First-principles data

silver aluminium sulfide [P3m1] by r²SCAN+rVV10 -> ρ 4.56 g/cc, energy relative to the most stable decomposition products 53 meV/atom, crystal binding energy relative to isolated atoms 4.11 eV/atom; vs measured: AgAlS2 (chalcopyrite, I-42d): density = 3.94 g/cm³
B2 CoGa [Pm-3m] by r²SCAN+rVV10 -> ρ 9.26 g/cc, energy relative to the most stable decomposition products -17 meV/atom, crystal binding energy relative to isolated atoms 4.22 eV/atom, density of states at the Fermi level 0.31 per eV per atom